GGA-PBEsol run on WNi5Al4 (space group P4/mmm, no. 123), biaxially strained by +3% in the (001) plane finished: theoretical energy gap = 0.00 eV
r²SCAN run on Pd5AuCu8 (space group Amm2, no. 38), under an applied pressure of 2.5 GPa finished: DOS within ~0.4 eV of EF = 0.373 states/eV per atom